crystal  symmetry  method  result
Cd2Hg2LuEu3  P-4m2  PBE  density 9.220 g/cm³; mean distance to the nearest neighbour 3.292 Å; lattice constant a 5.433 Å; lattice constant c 7.668 Å; mean distance from Eu to its 8 nearest neighbours 3.347 Å; mean distance from Lu to its 8 nearest neighbours 3.263 Å
GePbN2O  Cm  PBEsol  density 6.527 g/cm³; mean distance to the nearest neighbour 1.903 Å; lattice constant a 6.043 Å; lattice constant b 9.908 Å; lattice constant c 5.507 Å; β of the conventional cell 91.60 °
Bi2In2Ca5Sr3  Fmm2  r2SCAN  density 4.204 g/cm³; mean distance to the nearest neighbour 3.274 Å; lattice constant a 10.11 Å; lattice constant b 10.12 Å; lattice constant c 17.16 Å; mean distance from Ca to its 12 nearest neighbours 3.730 Å
Ni3TiY4O12  P-1  PBE  density 5.779 g/cm³; mean distance to the nearest neighbour 2.024 Å; lattice constant a 5.247 Å; lattice constant b 5.620 Å; lattice constant c 7.518 Å; mean distance from Ti to its 6 nearest neighbours 1.965 Å
HfZr3Se7S  C2  r2SCAN  density 5.432 g/cm³; mean distance to the nearest neighbour 2.607 Å; lattice constant a 7.398 Å; lattice constant b 11.56 Å; lattice constant c 7.418 Å; β of the conventional cell 90.76 °
PbSn3S4  Pm-3m  r2SCAN  density 5.727 g/cm³; mean distance to the nearest neighbour 2.927 Å; lattice constant a 5.853 Å; mean distance from S to its 6 nearest neighbours 2.927 Å
Ge5C3  P-43m  PBE  density 5.574 g/cm³; mean distance to the nearest neighbour 2.107 Å; lattice constant a 4.918 Å; mean distance from Ge to its 4 nearest neighbours 2.165 Å
NaLi3C2O6  C2/m  PBE  density 1.966 g/cm³; mean distance to the nearest neighbour 1.557 Å; lattice constant a 9.675 Å; lattice constant b 4.892 Å; lattice constant c 5.849 Å; β of the conventional cell 91.30 °